reduced-density amorphous InGaZnO4 (ρ = 5.53 g cm⁻³), Zn atom (with a share of the trapped electrons; neighbours O at 1.95, 2.23 and 2.27 Å; nearest metal Ga at 2.40 Å; 1.78 Å from the defect) at an O vacancy with one H 2.7 Å away (charge -1; as H on metal; the missing O was bonded to 1 Ga and 2 Zn; the metals nearest to the vacant site are Ga at 1.4 Å, Zn at 1.8 Å, Ga at 2.9 Å, Zn at 3.4 Å and Ga at 3.7 Å) by HSE06 ΔSCF on r²SCAN geometries (remark: not checked against measurements; a learned potential made the glass; metals trap two of the electrons, and in HSE06 such forms are almost never as stable as charge +1; without the cell's charged background, about 0.2 eV higher per unit of positive charge) → Zn 2p core-level binding energy shift relative to the Zn average in the defect-free film -0.02 eV
amorphous oxide with a metal composition of In:Ga:Zn = 1:3:6, Zn atom (neighbours O at 1.98, 2.02 and 2.04 Å; H at 1.67 Å; nearest metal Zn at 2.86 Å; 1.67 Å from the defect) at an O vacancy holding one H (charge -1; as H on metal; the missing O was bonded to 1 Ga and 3 Zn; nearest metals Zn at 1.5 Å, Ga at 1.7 Å, Zn at 2.0 Å, Zn at 2.3 Å and Ga at 3.4 Å) by r²SCAN ΔSCF (remark: not checked against measurements; a learned potential made the glass; metals trap two of the electrons, and in HSE06 such forms are almost never as stable as charge +1; without the cell's charged background, about 0.2 eV higher per unit of positive charge) → Zn 2p core-level binding energy shift relative to the Zn average in the defect-free film 0.46 eV